With HSE06, we obtain for a Sn–Ti defect pair (Sn_Hf–Ti_Hf) in monoclinic hafnium oxide (charge -1, spin 1/2, about C1 symmetry, nucleus: Ti with 7 O at 2.02 to 2.28 Å, part of the defect and with the most spin) (remark: transition-metal guests' couplings missed their lab check; the orbital term is left out, and may be large) an A_dip(⁴⁷Ti) (A∥ = A_iso + 2A_dip) of -17.9 MHz.